Calculated properties

crystal  symmetry  theory  lowest photon energy with direct absorption coefficient α_dir ≥ 1 μm⁻¹ [eV]  calculated absorption onset relative to the band gap [eV]  lowest photon energy with direct absorption coefficient α_dir ≥ 10 μm⁻¹ [eV]  α_dir(589 nm) [per μm]  photovoltaic efficiency limit of a 0.5 μm film from direct optical transitions [%]
Sr3ScRhO6  R-3c, No. 167  r²SCAN shifted to the HSE06 gap  4.39  0.18  4.53  0.00  0.0
PbAlCl5  C2/c, No. 15  r²SCAN+rVV10 shifted to the HSE06 gap  4.07  0.01  4.18  0.00  0.0
RbOsF6  R-3m  r²SCAN shifted to the HSE06 gap  3.83  0.00  3.86  0.00  0.1
Rb5AuH4  C2/m, No. 12  r²SCAN+rVV10 shifted to the HSE06 gap  3.19  0.00  3.41  0.00  2.8